Simulation summary

compound & symmetry & system & method & remark & result \\
\hline
hexagonal GaN & - & As substituting for N paired with Mn substituting for Ga, charge +1, spin 3/2, about Cs symmetry, nucleus: N with 1 Mn at 1.90 Å and 3 Ga at 1.98 Å, 1.9 Å from the atom with the most spin & DD-PBE0 on HSE06 geometries & - & isotropic ¹⁴N hyperfine coupling a -4.11 MHz; axial ¹⁴N hyperfine coupling b (A∥ = a + 2b) -2.42 MHz; quadrupole coupling eQVzz/h of ¹⁴N 1.05 MHz; net spin on the atom (in its Voronoi cell) -0.068 electrons \\
amorphous InGaZnO4 of low density (4.75 g/cm³) & - & O atom (bonded to 2 In and 2 Zn; 2.70 Å from the defect) at an O vacancy holding two H (charge 0; as two H on metals; the missing O was bonded to 1 In and 3 Zn; nearest metals Zn at 1.8 Å, In at 1.9 Å, Zn at 2.0 Å, Zn at 3.2 Å and Zn at 3.2 Å) & DFT-r2SCAN & such values missed their lab check; a learned potential made the glass; includes a lasting rearrangement of the glass & quadrupole coupling C_Q of ¹⁷O 2.59 MHz; field-gradient asymmetry η 0.46 \\
the gas-phase dissociative ionization e⁻ + La(NEtMe)2(OH) → La(NEtMe)2 + OH⁺ + 2 e⁻ & - & - & PBE0-D3(BJ)//ωB97X-D3(BJ) & not checked against measurements & thermochemical threshold energy at 0 K 18.02 eV \\
surface reaction Ru(acac)2(CO)$_{2}$* -> Ru(acac)(CO)$_{2}$* + acac* on the (0001) surface of Ru precovered with 7.5 O per nm² & - & 1.59 nm² cell, acac: acetylacetonate & r2SCAN+rVV10//rev-vdW-DF2 & the same calculation in rev-vdW-DF2 missed its lab check on clean surfaces' barriers; only an estimate, as no saddle converged; the clean surface's value is doubtful & energy of the transition state less that on the clean surface, both relative to the gas 1.18 eV \\
beta-Si$_{3}$N$_{4}$ & - & Al substituting for Si paired with Mg substituting for Si, charge 0, spin 1/2, about C1 symmetry, nucleus: Al with 4 N at 1.79 to 1.96 Å, part of the defect, 4.65 Å from the atom with the most spin & PBEsol on HSE06 geometries & the isotropic part lacks core polarization & isotropic ²⁷Al hyperfine coupling a -1.54 MHz; axial ²⁷Al hyperfine coupling b (A∥ = a + 2b) 0.10 MHz \\
A-type La$_{2}$O$_{3}$ & - & Al substituting for La paired with a H interstitial, charge +1, C1 but nearly Cs symmetry, local vibrational mode: the 3rd highest of 7, shared by the defect's Al and H & DFT-r2SCAN & its lab check passed, but had no case like this & harmonic wavenumber 690 cm-1; harmonic wavenumber (D in place of the defect's H) 673 cm-1; harmonic wavenumber (¹⁸O in place of ¹⁶O at an O 1.79 Å from the defect's Al) 685 cm-1 \\
orthorhombic ZnMgO$_{2}$ & Pmc2$_{1}$ & W substituting for Zn, atomically ordered alloy & DFT-HSE06 & - & emission width at 300 K (hole capture at charge +2) 0.73 eV \\
a-In-Ga-O (cation ratio In:Ga = 1:5) & - & O atom (neighbours Ga at 1.87 Å (which has 4 O), Ga at 1.88 Å (4 O), Ga at 1.97 Å (4 O); 1.99 Å from the defect) at an O vacancy (charge +2; the missing O was bonded to 1 In and 2 Ga; nearest metals Ga at 2.1 Å, Ga at 2.3 Å, In at 2.4 Å, Ga at 3.1 Å and Ga at 3.2 Å), broadening of 1 eV, energy axis shifted so the ZnO peak matches experiment & LAK with a full core hole on r2SCAN geometries & not checked against measurements; a learned potential made the glass; includes a lasting rearrangement of the glass & peak cross-section of the O K-edge absorption (1st of 2 peaks) 1.47 Mb; peak cross-section of the O K-edge absorption (2nd of 2 peaks) 0.78 Mb \\
third transition state along the aqueous fluorine anion (F⁻) etching pathway of SiO$_{2}$, modeled as Si-O bond cleavage in the SiF$_{3}$-OSi(OH)$_{3}$ cluster & - & 2 further explicit waters, etchant at 1 mol/L, associative path; at this point: 2 H transfers & ωB97M-V/SMD//B3LYP-D4 & - & Si-O Wiberg bond order (bond to the leaving group) 0.42; intrinsic atomic orbital charge on the central Si 1.96 e; intrinsic atomic orbital charge on the leaving O -0.96 e \\
aqueous cleavage of the Si-Ge bond of SiH-Ge at a corner of a ten-atom cage cut from silicon and capped with H, as on a (111) face, with Si elsewhere (a cluster model of SiGe) by HF2⁻ & - & 3 extra explicit H2O, [etchant] = 1 M, associative pathway & LC-ωPBE-D3(BJ)/SMD//B3LYP-D4 & this method missed its lab check; no saddle was found, so a constrained structure stands in for it & Gibbs energy of the second transition state relative to the separated reactants (Si-Ge breaks, 25 °C) 118.5 kJ/mol \\
Si-site vacancy close to the SiO$_{2}$/Si$_{0.5}$Ge$_{0.5}$(001) interface with relaxed Si$_{0.5}$Ge$_{0.5}$ & - & 8.9 Å into Si$_{0.5}$Ge$_{0.5}$ from interface 2, local environment 2 Ge + 2 Si & HISS & one site in one model; shallow levels aren't counted & stable charge with the Fermi level at the VBM of Si0.5Ge0.5 1 e; stable charge with the Fermi level at the CBM of Si0.5Ge0.5 -2 e \\
β-Ga$_{2}$O$_{3}$ & C2/m & Li substituting for Ga paired with a Li interstitial, charge 0, spin 1/2, on the Ga site with 4 O at a mean 1.84 Å, about C1 symmetry, nucleus: Ga with 4 O at 1.82 to 1.86 Å, 3.31 Å from the atom with the most spin & DFT-HSE06 & a lower, rearranged state exists & quadrupole coupling eQVzz/h of ⁶⁹Ga 16.2 MHz; field-gradient asymmetry η 0.60; net spin on the atom (in its Voronoi cell) -0.002 electrons; net s spin on the atom (in its PAW sphere) -0.001 electrons; net p spin on the atom (in its PAW sphere) -0.002 electrons; net d spin on the atom (in its PAW sphere) 0.001 electrons \\
CH$_{3}$* on Co/Si-terminated CoSi(100) precovered with 20.5 Co*/nm² & - & surface cell area 1.17 nm² & rev-vdW-DF2 & - & shortest bond from adsorbate C to surface Co 2.02 Å; longest C-H bond length within the adsorbate 1.13 Å \\
wurtzite ZnO & P6$_{3}$mc & Cu substituting for Zn paired with an O vacancy, spin magnetic moments of 1 and 0 μB in charge states +2 and +1, respectively & DFT-HSE06 & such values missed their lab check & relaxation energy (charge +2, from the geometry of charge +1) 0.88 eV; Huang Rhys factor (charge +2, from the geometry of charge +1) 26; effective phonon energy (charge +2, along the +2/+1 configuration coordinate) 29 meV; relaxation energy (charge +1, from the geometry of charge +2) 0.80 eV; Huang Rhys factor (charge +1, from the geometry of charge +2) 25; effective phonon energy (charge +1, along the +2/+1 configuration coordinate) 27 meV \\
the gas-phase protolysis IrF6 + CH3C(O)OH → Ir(CH3C(O)O)F5 + HF & - & - & PBE0-D3(BJ)//ωB97X-D3(BJ) & the same calculation in ωB97M-V missed its lab check on activation energies; strong spin-orbit coupling is left out & activation enthalpy at 298 K (from separated reactants, quartet path) 132.5 kJ/mol \\
gaseous ZnFBr & - & name: bromofluorozinc & binary-encounter-Bethe (BEB) theory on Hartree-Fock orbitals with an ωB97M-V threshold & this method missed its lab check & peak total electron-impact ionization cross section 7.29 Å² \\
Al(CH3CH(CH2)CH3)3 adsorbed on Al-terminated RuAl(100) precovered with 14.9 Al per nm² & - & surface cell area 1.61 nm² & optB88-vdW//rev-vdW-DF2 & the same calculation in rev-vdW-DF2 missed its lab check on clean surfaces; an adsorbed state may be short-lived; the layer is metastable; the clean surface was searched harder than the layer; it binds differently on the clean surface & change in adsorption energy from the clean surface (positive if weaker) 0.40 eV \\
amorphous HfO$_{2}$ with 6.7 F atoms/nm² & - & intact adsorbed ZnEt2, adsorbed at a surface density of 0.84 × 10¹⁴ per cm² & r2SCAN on r2SCAN+rVV10 geometries & one small patch, and a learned potential made the glass; the surface is metastable, as it has a lower form; a bond of the surface opens & shift of the vacuum level by the adsorbate (relative to the adsorbate-free surface) -0.25 eV \\
structurally distorted (100)-oriented cubic TaN with a bare surface & - & C atom (bonded to N and 3 C; one of 2 alike) of intact adsorbed SiH2(NHtBu)2, adsorbed at a surface density of 0.65 × 10¹⁴ per cm² & r2SCAN on r2SCAN+rVV10 geometries & the thin slab distorts; the surface is metastable, as it has a lower form & Bader charge of C (ground state) 0.35 e; range of the initial-state C 1s shifts over the like atoms (highest less lowest) 0.07 eV \\
clean GaAs (110) & - & reaction PH3(g) → PH2* + H* (dissociative adsorption; PH2 goes to the In atom and H to the As atom) at two bonded surface atoms (bare In and bare As), 1.35 nm² surface cell & RPBE//r2SCAN+rVV10 & not checked against measurements & reaction energy (from the separated reactants to the product) 0.06 eV \\
Ir interstitial in a-Ga$_{2}$O$_{3}$ & - & charge state +2, averaged over the lowest-energy site in each cell & DFT-r2SCAN & this method missed its lab check; a learned potential made the glass; charge or spin leaves the guest in some cells & distance from Ir to its nearest atom 1.96 Å \\
Al(CH$_{3}$)$_{3}$_ad → Al(CH$_{3}$)$_{2}$_ad + CH$_{3}$_ad on F-precovered Al$_{3}$Ti(110) (Al-term., 15.0 F_ad/nm²) & - & surface cell area 1.4 nm² & harmonic transition-state theory on rev-vdW-DF2 & this method missed its lab check on clean surfaces' barriers; the surface itself rearranges; the layer rearranges into a lower form than its reference; the layer has a lower arrangement that the search missed; the saddle has no imaginary mode on a rigid slab; may include a further rebuilding of the surface; the saddle is mainly another motion than the bond's breaking & log10 of the backward rate constant in s⁻¹ (300 °C, per site at unit coverages) -6.4 \\
tetragonal SrTiO3 & I4/mcm & Cd on Ti's site, charge -1, spin 1/2, about C1 symmetry, nucleus: O with 2 Ti at 1.89 to 2.06 Å and 2 Sr at 2.72 to 2.74 Å, 2.69 Å from the atom with the most spin & PBEsol on HSE06 geometries & this charge is never the stable one; some of the distortion may be the host's own; the sign means little, as η is near 1 & quadrupole coupling eQVzz/h of ¹⁷O 0.99 MHz \\
chlorine ingress at the (111) face of molybdenum & - & 1.9 Cl atoms/nm², from the most stable surface site to the most stable site 2.15–4.3 Å below the surface & rev-vdW-DF2 + harmonic transition-state theory & not checked against measurements; the saddle leads to a state with a displaced host atom & log10 of the rate constant in s⁻¹ (200 °C) -79.4; log10 of the rate constant in s⁻¹ (300 °C) -63.6; log10 of the rate constant in s⁻¹ (400 °C) -52.4 \\